formula	space group	system	method	remark	mean electron effective mass [electron masses]
ordered In₀.₂₅Ga₀.₇₅Se₀.₇₅S₀.₂₅	#6	two-dimensional structure, 1 layer thick	r²SCAN+D4+SOC	-	0.21
Mg2ZnCd3Se4Te2	Cm	-	GGA-PBEsol	-	0.10
Au₂SeSiSrTe₃	#1	-	LDA	-	0.47
lead chromate (PbCrO₄)	#88	-	GGA-PBEsol	-	1.02
Cd₃PbSSe₃	#25	-	GGA-PBEsol	-	0.48
I₃K₂Rb	#164	-	WC	-	0.33
LiZrRhSn	F-43m	-	optB88-vdW	-	2.75
InGaSe2	C2/m	sheet, 1 layer	rev-vdW-DF2	-	0.16
BiFrPb	#44	-	r²SCAN	-	0.24
BiCa₃Na₃Sb₂	#189	-	r²SCAN	-	0.19
FrMnBr3	P63/mmc	-	r²SCAN	not the ground state	1.51
Mo₃S₂Se₃Te	#8	two-dimensional structure, thickness of 2 layers	HSE06+D3(BJ)	-	0.47
BeAg2SiTe3Se	P1	-	HLE17	doubtful	0.20
Sn2OFBr	Cmme	-	MS-B86bl	-	0.33
gallium(II) sulfide (GaS)	#12	two-dimensional structure, 1 layer thick	HSE06+D3(BJ)	-	0.31
HgPoSe₂	#12	two-dimensional structure, thickness of 3 layers	HSE06+D3	-	0.30